DFT results

Q: What does HSE06 give for monoclinic Cs2Ni2PdSe4 (C2/m)?
A: The computed band gap is 1.84 eV.

Task: estimate the AM05 result for rhombohedral VGaO3 (R-3).
Answer: net moment 0.40 μB/atom

Q: What does vdW-DF-cx give for the (001) surface of InScAl2O6 (P21/c) (7.7 Å film)?
A: The ionization energy is 6.01 eV.

Q: What does PBEsol give for rhombohedral CuTaO3(11-20) (R-3c) (5.2 Å thick film)?
A: The electron affinity is 3.69 eV.

Task: estimate the SevenNet-0 (machine-learned potential) result for ScVGe4 (F222).
Answer: bulk modulus 105 GPa

Q: What does PBE give for rhombohedral Sc2CSe(11-20) (R3m) (9.5 Å thick film)?
A: The surface energy is 0.62 J/m2.

Q: What does LDA give for orthorhombic PbBr2 (Pnma) (remark: doubtful)?
A: The hole mass (harmonic mean over directions) is 0.900 m_e.

Task: estimate the r²SCAN result for WC-type TaC.
Answer: lattice constant a 3.045 Å, lattice constant c 2.864 Å, density 13.93 g/cm³, mean distance to the nearest neighbour 2.267 Å and mean distance from C to its 6 nearest neighbours 2.267 Å
Experimentally, TaC (NaCl type, Fm-3m) has a density of 14.53 g/cm³ (theoretical (from lattice)).

Task: estimate the PBE result for hexagonal PdAg3(11-20) (P-6m2) (7.1 Å thick film) (remark: doubtful).
Answer: density of states within about 0.2 eV of the Fermi level 0.362 states/eV per atom

Task: estimate the rVV10 result for an atomically thin sheet of BaHfSe6.
Answer: computed band gap 0.00 eV

Task: estimate the PBE result for BaS2 (C2/c).
Answer: mean electronic relative permittivity 4.996 and long-wavelength refractive index (mean over directions) 2.235

Task: estimate the PBEsol result for orthorhombic In3P2Sb(010) (Imm2) (12.9 Å thick film).
Answer: surface energy 0.68 J/m2